Computed values

orthorhombic Hf3Zr5N2 (Ibam, No. 72) by r2SCAN -> ρ 9.02 g/cc, energy above the convex hull of competing phases 110 meV/atom, energy of cohesion 6.44 eV per atom, DOS(E_F) 0.83 per eV per atom
(221)-oriented cubic MnPtZn2 surface (Fm-3m, No. 225) by r2SCAN -> surface energy per unit area 1.46 J m⁻²
monoclinic Bi2AsS2 (C2/m, No. 12) by r²SCAN+rVV10 -> heat of formation -0.30 eV per atom
(0001)-oriented trigonal Zr8Ga4CN3 surface (P-3m1, No. 164) by r2SCAN -> surface energy per unit area 2.08 J m⁻²
(310)-oriented cubic Ni2AlO4 surface (Fd-3m, No. 227) by r2SCAN (remark: on (310), next to Al and O) -> r²SCAN co-adsorption energy of adjacent H2 fragments -1.30 eV
(10-1)-oriented monoclinic Sc3AsTe surface (P21/m, No. 11) by r²SCAN+rVV10 -> WF 3.30 eV
(01-12)-oriented rhombohedral Nb6Zn7 surface (R-3m, No. 166) by r2SCAN -> surface energy per unit area 2.13 J m⁻²
trigonal Zr6O (P-31m, No. 162), C in an interstitial position by r2SCAN -> binding energy for single-C insertion 1.85 eV, ΔV_rel(C_i) 5.8 Å^3, M_tot(host cell + one C atom) − M_tot(host cell) 0.00 Bohr magnetons
tetragonal Mg16Co15InGe16 (I-42m, No. 121) by r2SCAN -> heat of formation -0.18 eV per atom
monoclinic Zr2TiN2 (C2/m, No. 12), N interstitial by r2SCAN -> binding energy for single-N insertion 2.73 eV, ΔV_rel(N_i) 1.2 Å^3, M_tot(host cell + one N atom) − M_tot(host cell) 0.00 Bohr magnetons
tetragonal LuHfN2 (I41/amd, No. 141) by r2SCAN -> heat of formation -2.00 eV per atom
orthorhombic Al2HfO5 (Cmcm, No. 63), Co incorporated on the Al sublattice by the study of a defect (r²SCAN, against HSE06's band edges) -> defect formation energy (DFE) with E_F at the center of the band gap, under defect-favoring growth conditions -0.04 eV
monoclinic Tl2TiS3 (C2/c, No. 15) by r²SCAN+rVV10 -> ρ 5.97 g/cc, energy above the convex hull of competing phases 21 meV/atom, energy of cohesion 4.12 eV per atom
monoclinic KBi5Nb4O18 (Cm, No. 8) by HSE06 -> net magnetization 0.00 μ_B/atom
CaAl2Si2 (P-3m1), (20-21) surface by r2SCAN -> WF 3.34 eV
ZrAuIn (P-62m) by r²SCAN+rVV10 -> elastic shear modulus 61 GPa, modulus of elasticity 160 GPa
Pd4Ag4Au (I4/mmm) by r2SCAN -> ρ 12.02 g/cc, energy above the convex hull of competing phases 8 meV/atom, energy of cohesion 3.55 eV per atom, DOS(E_F) 0.34 per eV per atom
monoclinic Ti6ON5 (C2/m, No. 12) by r2SCAN -> heat of formation -2.08 eV per atom
orthorhombic Ti3CrCo2 (Cmmm, No. 65) by r2SCAN -> V/N 13.6 Å³/atom
Zn(N3)2 (C2) by DD-r²SCANH with spin-orbit coupling -> DD-r2SCANH minimum direct gap minus fundamental gap 0.00 eV
(001)-oriented tetragonal AgCuAl2Se4 surface (I-42m, No. 121) by r2SCAN -> surface energy per unit area 0.34 J m⁻²
hexagonal KHg(NO3)Cl2 (P63/mmc, No. 194) by r²SCAN+rVV10 -> ρ 4.07 g/cc, energy above the convex hull of competing phases 18 meV/atom, energy of cohesion 3.20 eV per atom
cubic MgCd3O4 (P-43m, No. 215), Al in an interstitial position by the study of a defect (r²SCAN, against HSE06's band edges) -> defect formation energy (DFE) with E_F at the center of the band gap, under defect-favoring growth conditions -0.87 eV, interstitial formation energy at mid-gap (elemental reference) -5.52 eV
triclinic CaAgF5 (P-1, No. 2) by r2SCAN -> net magnetization 0.00 μ_B/atom
ScNiSi (Pnma) by r2SCAN -> elastic shear modulus 79 GPa, modulus of elasticity 200 GPa
(210)-oriented cubic Zr4Os2N surface (Fd-3m, No. 227) by r2SCAN -> surface energy per unit area 2.36 J m⁻²
tetragonal InAlSb2 (I-42d, No. 122) by r2SCAN -> minimum swap energy ΔE_swap over pairs of unlike atoms 0.10 eV
Mg4HgS5 (I-4) by r²SCAN+rVV10 -> V/N 23.0 Å³/atom
cubic La3Sc5O12 (Ia-3d, No. 230) by HSE06 -> computed minimum vertical gap between the valence and conduction bands 5.23 eV, ρ 4.88 g/cc, energy above the convex hull of competing phases 70 meV/atom
Sc17Ir6VO36 (P1) by r2SCAN -> elastic shear modulus 65 GPa, modulus of elasticity 175 GPa
(101)-oriented tetragonal BaS3 surface (P-421m, No. 113) by band alignment in G0W0 (on r²SCAN's bands) (remark: about 1.3 eV more on a face of like energy) -> G0W0 ionization potential 5.66 eV, EA (G0W0, most stable surface) 2.63 eV
(100)-oriented cubic ZrRhAs surface (F-43m, No. 216) by r2SCAN (remark: may be polar) -> surface energy per unit area 1.94 J m⁻²